Computed values

low-density a-InGaZnO$_4$ (ρ = 5.24 g/cm³), Ga atom (bonded to 3 O and 1 H; to 4 O without the defect; 1.90 Å from the defect) at an O vacancy holding two H (charge +2; as one H on metal and a hydroxyl; the missing O was bonded to 2 Ga and 1 Zn; nearest metals Ga at 1.7 Å, Ga at 1.9 Å, In at 4.0 Å, Ga at 4.0 Å and Zn at 4.2 Å) by r²SCAN (remark: not checked against measurements; a learned potential made the glass; without the cell's charged background, about 0.2 eV higher per unit of positive charge; with the core hole its sign may differ) => initial-state Ga 1s binding-energy shift (relative to its element's mean in the defect-free film) 0.60 eV, initial-state Ga 1s binding-energy shift (relative to the same atom without the defect) 0.75 eV